The reaction O-[C3H9Si]* + WCl5 → O-WCl4* + [C3H9Si]Cl at a full inhibitor layer of (dimethylamino)trimethylsilane (bound by SiMe3(NMe2) + H* → SiC3H9* + C2H7N; 2.8 per nm²), less one molecule per cell, on amorphous SiO2 surface with an OH density of 4.1 nm⁻² (surface cell area 1.45 nm², p = 10 Pa) was studied in transition-state theory on optB88-vdW//r2SCAN+rVV10 (remark: not checked against measurements; an unconfirmed saddle; one patch of a glass that a learned potential made; the slab has a lower form; with estimated vibrations), where its log10 of the rate constant from the adsorbed state in s⁻¹ at 400 °C equals 0.3.
Within transition-state theory on HSE06-D3(BJ)//r2SCAN+rVV10, the reaction RuO4 → RuO4* (in which the surface's Si-N bond parts) at a full inhibitor layer of butyltrihydroxysilane (bound by Si(nBu)(OH)3 + NH2* → SiC4H11O3* + NH3; 3.4 per nm²), less one molecule per cell, on amorphous Si3N4 film surface with NH2 and NH site densities of 4.3 and 4.3 nm⁻², respectively (surface cell area 1.16 nm², p = 10 Pa) (remark: not checked against measurements; a structure isn't fully relaxed; from a constrained structure, not a true saddle; its edge-sharing tetrahedra may be unusually reactive; one patch of a glass that a learned potential made; other bonds change too; the reference layer relaxed to a lower form; the slab has a lower form; with estimated vibrations) is found to have a log10 of the rate constant from the adsorbed state in s⁻¹ at 250 °C of -19.7.